Calculated properties

## Pt5Si (#189)
PBEsol results
E_form: -0.2 eV per atom

## USi2 (#65)
PET-OMat-S (machine-learned potential) results
E_form: -0.3 eV per atom
expt.: USi2 (phase not stated): formation enthalpy -31 kcal/mol (298 K)

## ordered CoAl0.5In0.5 (#164)
PBEsol results
E_form: -0.2 eV per atom

## Ti2Ir3Ni2Al3 (P4mm)
PBEsol results
E_form: -0.8 eV per atom

## TaAlGe (#63)
rMS-RPBEl results
E_form: -0.2 eV per atom

## TiNbMo2O6 (#146)
PBEsol results
remark: doubtful
E_form: -2.2 eV per atom

## ordered CdS0.25Se0.75 (#12)
PBEsol results
E_form: -0.5 eV per atom

## La3Au2 (#127)
PBEsol results
E_form: -0.6 eV per atom